Calculated properties

gaseous SiCl2(AsH3), name: (arsine)dichlorosilicon by binary-encounter-Bethe (BEB) theory on G0W0 levels//ωB97X-D3(BJ) (remark: not checked against measurements) -> electron-impact ionization rate coefficient (Maxwellian electrons, kT = 2 eV) 6.5e-16 m³/s, electron-impact ionization rate coefficient (Maxwellian electrons, kT = 3 eV) 4.7e-15 m³/s, electron-impact ionization rate coefficient (Maxwellian electrons, kT = 5 eV) 2.8e-14 m³/s, electron-impact ionization rate coefficient (Maxwellian electrons, kT = 10 eV) 1.3e-13 m³/s